Calculated properties

TaMn2Co3 (Cmmm) by r2SCAN => cell volume per atom 12.7 Å³/atom